compound & symmetry & theory & density of states within about 0.4 eV of the Fermi level [states/eV per atom] \\
\hline
RuV$_2$ & No. 139 & DFT-HSE06 & 0.558 \\